Calculated properties

bond scission in SiH<sub>2</sub>Br<sub>2</sub>* yielding SiH<sub>2</sub>Br* + Br* on Si-terminated HfSi(210) (axes chosen so that b < c < a) / rev-vdW-DF2 (remark: it probably has a faster way to split) / transition-state Br–Si bond length for the bond being broken 2.78 Å / transition-state imaginary-mode wavenumber with immobile slab atoms, sign dropped 95 cm^-1 / Bader charge on the adsorbate in the transition state (net) -0.92 e / ZPVE correction to the forward barrier height -0.03 eV